1. BiInMg14 (space group P-6m2, #187): r²SCAN EFG tensor eigenvalue Vzz for Bi 16.0 ×10²¹ V/m², EFG asymmetry parameter η at the Bi site 0.00, abs(CQ) for Bi 164 MHz, highest nuclear quadrupole resonance frequency of bismuth 27.3 MHz
2. Au2BiInSn (space group C2/m, #12): r2SCAN+rVV10 EFG tensor eigenvalue Vzz for In -7.62 ×10²¹ V/m², EFG asymmetry parameter η at the In site 0.15, abs(CQ) for In 142 MHz, highest nuclear quadrupole resonance frequency of indium 23.7 MHz, EFG tensor eigenvalue Vzz for Sn 3.30 ×10²¹ V/m², EFG asymmetry parameter η at the Sn site 0.51
3. NiPS (space group P21/c, #14): r²SCAN EFG tensor eigenvalue Vzz for Ni -2.64 ×10²¹ V/m², EFG asymmetry parameter η at the Ni site 0.25, abs(CQ) for Ni 10.3 MHz, highest nuclear quadrupole resonance frequency of nickel 5.22 MHz, EFG tensor eigenvalue Vzz for P 5.96 ×10²¹ V/m², EFG asymmetry parameter η at the P site 0.79
4. Rh2Y4Zn5 (space group P2/m, #10): r²SCAN EFG tensor eigenvalue Vzz for Rh 11.6 ×10²¹ V/m², EFG asymmetry parameter η at the Rh site 0.81
5. GaNi6V (space group P4/mmm, #123): r²SCAN EFG tensor eigenvalue Vzz for V 1.05 ×10²¹ V/m², EFG asymmetry parameter η at the V site 0.00, abs(CQ) for V 1.32 MHz, highest nuclear quadrupole resonance frequency of vanadium 0.284 MHz, EFG tensor eigenvalue Vzz for Ga 0.48 ×10²¹ V/m², EFG asymmetry parameter η at the Ga site 0.00
6. perovskite EuH3Li: r²SCAN EFG tensor eigenvalue Vzz for Li 0.00 ×10²¹ V/m², EFG tensor eigenvalue Vzz for Eu 0.00 ×10²¹ V/m², EFG tensor eigenvalue Vzz for H 0.21 ×10²¹ V/m², EFG asymmetry parameter η at the H site 0.00, abs(CQ) for H 0.014 MHz, highest nuclear quadrupole resonance frequency of hydrogen 0.011 MHz
7. CoCrRu (space group P21/m, #11): r²SCAN EFG tensor eigenvalue Vzz for Cr -0.80 ×10²¹ V/m², EFG asymmetry parameter η at the Cr site 0.04, abs(CQ) for Cr 2.90 MHz, highest nuclear quadrupole resonance frequency of chromium 1.45 MHz, EFG tensor eigenvalue Vzz for Co 1.13 ×10²¹ V/m², EFG asymmetry parameter η at the Co site 0.76
8. Ba2ZnSi2 (space group C2/m): r²SCAN EFG tensor eigenvalue Vzz for Zn 8.11 ×10²¹ V/m², EFG asymmetry parameter η at the Zn site 0.05, abs(CQ) for Zn 23.9 MHz, highest nuclear quadrupole resonance frequency of zinc 7.17 MHz